First-principles data

crystal & system & theory & remark & net atomic charge of Rh from Bader analysis, defect charge state -2 [e] \\
\hline
orthorhombic Ta3N5 & point defect Rh_Ta, 8f position, CN = 6 (N), average neighbour distance 2.09 Å & DFT (r2SCAN) & this charge state isn't settled & 1.09 \\